DFT results

hydroxylated m-HfO2(-111) (2.3 terminal OH and 2.3 μ-OH per nm²), band of the symmetric S-O stretch of O bonded to Hf and S (mixed with the skeletal bend at S bonded to C and three O; one mode per cell) at the reacting site after the step OH* + MeSO3H → O3SMe* + H2O, lateral cell size 1.3 nm²
functional: DFT-PBEsol
remark: the product may have lower forms
mean length of the bonds involved in the stretch: 1.500 Å

bare Ag(111), band of the antisymmetric C-H stretch of CH3 bonded to N (4 modes per cell) at the reacting site after the step SiMe3(NMe2) → SiMe3* + NMe2*, 1.2 nm² cell
functional: r2SCAN+rVV10
remark: the product may have lower forms
mean length of the bonds involved in the stretch: 1.102 Å
Cartesian harmonic force constant k coupling the two atoms along their bond: 26.9 eV/Å²

Si(001)-2×1 with all other surface sites capped by H, band of the Ge-H stretch of GeH bonded to Ge and two Si (one mode per cell) at the reacting site before the step Br* + H* → HBr(g) (at the two atoms of one dimer (Ge-Br and Ge-H)), lateral cell size 2.4 nm²
functional: rev-vdW-DF2
mean length of the bonds involved in the stretch: 1.551 Å

α-cristobalite SiO2(101) surface with 4.9 single silanol groups per nm², band of the Si-O stretch of OH bonded to Si (mixed with the motion of the slab's own bonds; bend of OH bonded to Si; the higher in wavenumber of 2 such; 2 modes per cell) at the reacting site before the step O-MoCl4* + BEt3 → O-MoEtCl3* + BEt2Cl (earlier: MoCl5 binds at O-H and loses Cl as HCl), lateral cell size 1.6 nm²
functional: rev-vdW-DF2
mean length of the bonds involved in the stretch: 1.637 Å

hydroxylated α-Al2O3(0001) surface with 15.3 bridging OH groups per nm², band of the Al-O stretch of OH bonded to two Al (3 modes per cell) at the reacting site after the step O-H* + HfCl4 → O-HfCl3* + HCl, lateral cell size 1.4 nm²
functional: rev-vdW-DF2
remark: the product may have lower forms
mean length of the bonds involved in the stretch: 1.811 Å

a-InGaZnO4 surface at a coverage of 6.9 OH/nm², band of the Hf-O stretch of OH bonded to Ga and Hf (one mode per cell) at the reacting site after the step O-H* + HfCl4 → O-HfCl3* + HCl, lateral cell size 1.2 nm²
functional: r2SCAN+rVV10
remark: one small patch, and a learned potential made the glass; the product may have lower forms
mean length of the bonds involved in the stretch: 2.125 Å
Cartesian harmonic force constant k coupling the two atoms along their bond: 8.6 eV/Å²
fraction of the band's vibrational character from the assigned motion: 76 %

(0001) surface of β-Si3N4 bearing 6.0 NH2 and 6.0 NH per square nanometer, band of the N-H stretch of NH bonded to Hf and Si (one mode per cell) at the reacting site after the step N-H* + N-Hf(NH2)3* → (N)2Hf(NH2)2* + NH3 (earlier: HfCl4 binds at N-H and loses Cl as HCl, then NH3 replaces the grafted group's Cl with NH2, releasing HCl (three times)), lateral cell size 1.5 nm²
functional: rev-vdW-DF2
remark: the product may have lower forms
mean length of the bonds involved in the stretch: 1.029 Å

clean (111) surface of rhodium, band of the symmetric Hf-Cl stretch of Cl bonded to Hf and Rh (one mode per cell) at the reacting site after the step HfCl4 → HfCl3* + Cl*, lateral cell size 1.0 nm²
functional: DFT-PBEsol
remark: the product may have lower forms
mean length of the bonds involved in the stretch: 2.400 Å

clean (111) surface of iridium, band of the symmetric Ir-Si stretch of Si bonded to two C and two Ir (mixed with the skeletal bend at Si bonded to two C and two Ir; one mode per cell) at the reacting site after the step SiMe3* → SiMe2* + Me* (earlier: SiMe3(NMe2) dissociates at its bond to NMe2), lateral cell size 1.0 nm²
functional: r2SCAN+rVV10
remark: the product may have lower forms
mean length of the bonds involved in the stretch: 2.372 Å
Cartesian harmonic force constant k coupling the two atoms along their bond: 7.1 eV/Å²
fraction of the band's vibrational character from the assigned motion: 46 %

Ge(100)-(2×1), with one SH and one H on each dimer, and every SH on the same side of the row, band of the S-H stretch of weakly hydrogen-bonded SH bonded to Ge (the higher in wavenumber of 2 such; one mode per cell) at the reacting site after the step S-H* + Hf(NMe2)4 → S-Hf(NMe2)3* + HNMe2, 1.3 nm² cell
functional: DFT-PBEsol
remark: the product may have lower forms
mean length of the bonds involved in the stretch: 1.367 Å

Ru(0001), with a quarter layer of O in hcp hollows (2×2), band of the Ru-C stretch of CH3 bonded to Ru (one mode per cell) at the reacting site after the step Pt(MeCp)Me3 → Pt(MeCp)Me2* + Me*, 1.0 nm² cell
functional: DFT-PBEsol
remark: the product may have lower forms
mean length of the bonds involved in the stretch: 2.119 Å

clean GaAs(110) slab, band of the symmetric C-H stretch of CH3 bonded to N (2 modes per cell) at the reacting site after the step SiMe3(NMe2) → SiMe3* + NMe2*, lateral cell size 1.4 nm²
functional: DFT-PBEsol
remark: the product may have lower forms
mean length of the bonds involved in the stretch: 1.114 Å